substitutional P on Si site 1 of plane 1, with 4 Si nearest neighbors, in sample 3 of an amorphous Ti$_{0.33}$Si$_{0.67}$ contact to Si by HSE06 (VASP, unrelaxed) -> segregation energy ΔE$_{seg}$ vs. bulk -0.5 eV, Φ$_{Bn}$ shift -0.500 eV
B-on-Ge substitutional defect with 5 Ti and 1 Ge neighbours in the amorphous Ti$_{0.50}$(Si,Ge)0.50 overlayer on Si$_{0.5}$Ge$_{0.5}$ (contact sample 13, site 1) by HSE06 + SOC -> segregation energy ΔE$_{seg}$ vs. bulk -0.25 eV, Φ$_{Bn}$ shift 0.150 eV
substitutional Sn on Ge site 3, coordinated by 1 Ni, 1 Ge and 2 Si, in atomic layer 1 of the Si$_{0.5}$Ge$_{0.5}$/amorphous Ni$_{0.50}$(Si,Ge)0.50 interface (sample 2) by r2SCAN (VASP, unrelaxed, k points: 4, spin orbit: False) -> segregation energy ΔE$_{seg}$ vs. bulk -0.25 eV, Φ$_{Bn}$ shift -0.006 eV
B for Si in plane 1 (site 1, with 3 Ti and 3 Si as neighbours) at a contact of amorphous Ti0.50Si0.50 on Si, sample 11 by HSE06 + SOC -> segregation energy ΔE$_{seg}$ vs. bulk -0.61 eV, Φ$_{Bn}$ shift 0.034 eV